{"formula": "Ni3Pd3Cd2", "sg": "P-3m1", "case": "2 + 2 superlattice", "xc": "HSE06", "remark": "doubtful: the run may have ended in a false, metastable or unconverged electronic or spin state", "magnetization M [μ_B/atom]": 0.32}
{"formula": "CsPbAs", "sg": "No. 160", "xc": "TASK", "direction-averaged hole mass m_h (harmonic mean) [mₑ]": 0.558}